Crystal & Functional & Remark & Formation energy per atom (ΔE$_{f}$) [eV per atom] \\
\hline
amorphous SiO$_{2}$–Al$_{2}$O$_{3}$–MgO (59.5 mol% SiO$_{2}$, 19 mol% Al$_{2}$O$_{3}$, 21.4 mol% MgO) & r2SCAN & a learned potential made the glass & -2.973 \\
amorphous S$_{48}$As$_{40}$Sb$_{12}$ & r2SCAN+D3 & a learned potential made the glass & -0.064 \\